{"compound": "HZO", "space_group": "#7", "system": "migration of the nitrogen interstitial, an ordered alloy, path: the lowest for long-range travel along one line, charge +3", "method": "r2SCAN", "remark": "a rival form or path lies close; not checked against measurements", "ΔP_min, lowest principal value of the transition-state elastic dipole tensor less the orientational average of the ground-state one (P > 0 for expansion) [eV]": -13.1, "intermediate principal component of the activation elastic dipole, saddle point minus orientation-averaged ground state (positive if it expands the crystal) [eV]": 1.3, "ΔP_max, largest principal elastic dipole of the transition state after subtracting the orientation-averaged ground-state dipole (positive for dilatation of the crystal) [eV]": 11.2}
{"compound": "gallium phosphide", "system": "diffusion of the Ti_Ga-V_Ga complex, path: the lowest for long-range travel, charge -2", "method": "HSE06", "remark": "not checked against measurements", "ΔP_min, lowest principal value of the transition-state elastic dipole tensor less the orientational average of the ground-state one (P > 0 for expansion) [eV]": -4.3, "intermediate principal component of the activation elastic dipole, saddle point minus orientation-averaged ground state (positive if it expands the crystal) [eV]": -0.4, "ΔP_max, largest principal elastic dipole of the transition state after subtracting the orientation-averaged ground-state dipole (positive for dilatation of the crystal) [eV]": 5.0}
{"compound": "hexagonal lanthanum oxide", "system": "migration of the zinc interstitial, path: the lowest for long-range travel within one plane, charge 0", "method": "r2SCAN", "remark": "not checked against measurements", "ΔP_min, lowest principal value of the transition-state elastic dipole tensor less the orientational average of the ground-state one (P > 0 for expansion) [eV]": 2.1, "intermediate principal component of the activation elastic dipole, saddle point minus orientation-averaged ground state (positive if it expands the crystal) [eV]": 11.4, "ΔP_max, largest principal elastic dipole of the transition state after subtracting the orientation-averaged ground-state dipole (positive for dilatation of the crystal) [eV]": 22.5}
{"compound": "aluminum nitride", "system": "diffusion of the P_N-V_N complex, path: the lowest for long-range travel within one plane, charge +1", "method": "HSE06", "remark": "a rival form or path lies close; not checked against measurements", "ΔP_min, lowest principal value of the transition-state elastic dipole tensor less the orientational average of the ground-state one (P > 0 for expansion) [eV]": -1.9, "intermediate principal component of the activation elastic dipole, saddle point minus orientation-averaged ground state (positive if it expands the crystal) [eV]": 1.0, "ΔP_max, largest principal elastic dipole of the transition state after subtracting the orientation-averaged ground-state dipole (positive for dilatation of the crystal) [eV]": 18.2}